Computed values

Task: estimate the DFT-r2SCAN result for HgZnS2 (P63mc).
Answer: lattice constant a 3.973 Å and c-axis lattice parameter 13.22 Å

Q: What does r²SCAN+rVV10 give for Sb on the Te site (site 2 of 4) in SnGeBi₄Te₈ (No. 2) (1 in every 16 substituted)?
A: The lattice constant a is 4.366 Å, the unit cell dimension b is 7.544 Å, the c-axis lattice parameter is 14.18 Å, the avg. dopant–NN distance (3 neighbors) is 3.010 Å and the relative change in mean atomic volume is -1.532 %.

Q: What does DFT-PBE give for InGa4As5 (R3m)?
A: The lattice constant a is 4.127 Å, the c-axis lattice parameter is 50.64 Å, the crystallographic density Dx is 5.125 g/cm³, the mean nearest-neighbour (NN) spacing is 2.502 Å and the shortest interatomic distance is 2.480 Å.

Q: What does DFT-PBE give for B2 TiZn (Pm-3m)?
A: The lattice constant a is 3.145 Å.
As measured, it has a = 3.146 Å (B2 (CsCl type)).